Na2O2·8H2O in C2/c, (001) slab, OH2 (out of O2H3) termination above H, from the bulk band edges by hybrid DFT (HSE06) → electron affinity 0.37 eV
vacancy-ordered double perovskite Rb2PdI6, (100) slab, half a layer of Rb termination above I by r²SCAN+rVV10 → outer atoms move out from slab middle (Rb) -0.51 Å